Computed values

[r²SCAN] TlAlW2O8 (P-3m1): mean Bader charge (Tl) = 0.87 e, mean Bader charge (Al) = 2.62 e, mean Bader charge (W) = 2.98 e, mean Bader charge (O) = -1.18 e
[r2SCAN+rVV10] monoclinic C16H12N2 (P2_1/c, no. 14): mean Bader charge (C) = 0.12 e, mean Bader charge (H) = 0.06 e, mean Bader charge (N) = -1.31 e
[r²SCAN] trigonal Ba3AlSb2O9 (P-3m1, no. 164): mean Bader charge (Ba) = 1.58 e, mean Bader charge (Al) = 2.58 e, mean Bader charge (Sb) = 2.71 e, mean Bader charge (O) = -1.42 e
[r²SCAN] tetragonal Ti2W2Mn (I4/mmm, no. 139): mean Bader charge (Ti) = 1.13 e, mean Bader charge (W) = -0.69 e, mean Bader charge (Mn) = -0.87 e